Calculated properties

DFT-r2SCAN gives Fe₂CoPt (I4/mmm) an electronic DOS in a window of about ±0.2 eV centered on the Fermi energy of 0.866 states/eV per atom, a mean Fermi velocity ⟨vF⟩ of 3.664 10⁵ m/s, a spin polarization near the Fermi level of -69.73 % and a largest atomic spin magnetic moment of 2.982 Bohr magnetons.

OFR2 predicts that Nb₂CSe₂ (R3̄m) (+1% (0001) biaxial strain) (remark: doubtful: the average over energy may be far from the value at the Fermi level itself, and can even change the other way) has an electronic DOS in a window of about ±0.2 eV centered on the Fermi energy of 0.245 states/eV per atom.